DFT results

Calculations on ZrO$_{2}$:Zn (Pca2₁, 3.12% cation-site substitution, 1.56% of O sites vacant for charge balance) (film orientation (001), biaxial strain +2%, one Zr$_{31}$ZnO$_{63}$ SQS, switching path: uniform, via tetragonal) with r2SCAN+rVV10 (remark: not checked against measurements; the path passes a structure below both polar states; the tetragonal structure is no minimum here, so the path may pass by others) yield a barrier height for polarization switching of 28.5 meV per formula unit. Calculations on the bound He–vacancy pair, with the vacancy on the Zr site, in orthorhombic ZrSi$_{2}$ in Cmcm, #63 (He in 10-fold Si coordination) with RPBE on rescaled r2SCAN geometries (remark: not checked against measurements) yield a binding energy of interstitial helium to the vacancy excluding ZPE (positive for attraction) of 2.19 eV and a He–vacancy binding energy (relative to interstitial He, positive for attraction, with r2SCAN ZPE correction) of 2.23 eV.